formula & symmetry & case & theory & result & expt. \\
\hline
tetragonal sodium bismuth titanate & P4mm & - & r2SCAN & volume 12.6 Å³ per atom & - \\
orthorhombic Mg$_{2}$Na$_{2}$SiSe & Pmm2 & - & PBEsol & near-Fermi-level density of states (DOS, window half-width ≈ 0.2 eV) 0.230 states/eV per atom & - \\
rhombohedral molybdenum disulfide & - & strained +1.5% in shear between [0001] and [11$\bar{2}$0] & SevenNet-l3i5+D3(BJ) (machine-learned potential) & minimum optical phonon frequency ω$_{min}$ at the Γ point (imaginary modes negative) 248.3 1/cm & - \\
rutile niobium dioxide & P4$_{2}$/mnm & - & RPBE & near-Fermi-level density of states (DOS, window half-width ≈ 0.2 eV) 0.537 states/eV per atom & - \\
monoclinic Mo$_{2}$Nb$_{2}$Ta$_{2}$C$_{3}$ & C2/m & (001) in-plane biaxial strain of -3% & PBEsol & near-Fermi-level density of states (DOS, window half-width ≈ 0.2 eV) 0.377 states/eV per atom; ΔE vs. the undeformed cell 46.59 meV per atom; average of the two in-plane principal stresses (tension taken as positive) -19.25 GPa & - \\
hexagonal Ti$_{2}$PBr & P$\bar{6}$m2 & (0001) in-plane biaxial strain of +2% & PBE & near-Fermi-level density of states (DOS, window half-width ≈ 0.2 eV) 0.819 states/eV per atom; average Fermi velocity 1.960 10⁵ m/s; ΔE vs. the undeformed cell 6.770 meV per atom; average of the two in-plane principal stresses (tension taken as positive) 3.039 GPa & - \\
zincblende cadmium sulfide & F$\bar{4}$3m & - & PBE+SOC & reciprocal of the direction-averaged inverse hole effective mass 0.305 m_e & CdS (phase not stated): hole mass = 0.8 m_e (weighted average) \\
monoclinic Al$_{6}$P$_{2}$As$_{3}$Sb & Cm & [001] axis strained uniaxially by -0.8% & PBE+D3(BJ) & effective mass of electrons 0.18 m_e & - \\